First-principles data

| Crystal | Space group | System | Theory | Remark | Result |
|---|---|---|---|---|---|
| MoSi2-type Ti2Zn | - | - | DFT (PBE) | - | formation energy -0.2 eV/atom |
| (11-20)-oriented CrNi3 surface | P-6m2 | film thickness 3.7 Å | DFT (PBEsol) | - | γ_surf 2.8 J/m2 |
| Sc3In2AlN6 | P2/m | - | PET-OMat-S+D3(BJ) (machine-learned potential) | - | V/N 11 Å^3/atom |
| Sr2HfZrO6 | I4/m | - | DFT (PBEsol) | - | crystallographic density Dx 6.609 g/cm3; average nearest-neighbour interatomic distance 2.173 Å; average bond length from Hf to its 6 closest atoms 2.066 Å; average bond length from Zr to its 6 closest atoms 2.086 Å |
| BaSrZr2O6 | P4/mmm | - | DFT (PBE) | - | V/N 15 Å^3/atom |
| (110)-oriented CuSn4 surface | Ccce | film thickness 11.1 Å | r2SCAN+SOC | - | electron work function 4.3 eV |
| ZrSi5C6 | R3 | neutral Zr antisite on the Si site (site 3 of 3), calculated in a cell of 24 atoms | DFT (PBE) | - | mean radial displacement of the defect's first coordination shell (positive outward) 0.249 Å; largest displacement magnitude among host-lattice atoms 0.326 Å |
| Sn2S3Te | Ima2 | neutral S vacancy (site 1 of 2), 24-atom cell, from the pure elements | MACE-MPA-0 (machine-learned potential) | - | ΔEf 1.1 eV |
| Al4Sb3As | P-43m | - | DFT (PBE) | - | electron band mass 0.17 m0 |
| Li3Bi | P63/mmc | neutral Bi vacancy, 24-atom cell, Li-rich | PBE+D4 | doubtful: it includes the strain energy of another functional's geometry | ΔEf 0.9 eV |
| MgAg2 | Cmcm | neutral missing Ag atom, Mg-rich limit, 36-atom supercell | DFT (PBEsol) | - | ΔEf 0.7 eV |
| Mg2InGa3O8 | R-3m | neutral O interstitial, 28-atom cell | DFT-LDA | - | calculated largest Eg near the Fermi energy 2.158 eV; calculated energy separation between the highest filled and lowest empty states 2.158 eV |